First-principles data

As measured, ZnSe (wurtzite, P63mc) at ambient pressure has a = 4, c = 6.54 Å (300 K) and a density of 5.28 g/cm³. DFT-PBEsol gives wurtzite zinc monoselenide (under 2 GPa) a lattice parameter a of 3.941 Å, a unit-cell parameter c of 6.482 Å, a ρ of 5.500 g/cm^3, a mean nearest-neighbour distance of 2.418 Å, a smallest first-neighbour distance of zinc of 2.418 Å and a longest Zn–neighbour distance in the first coordination sphere of 2.422 Å.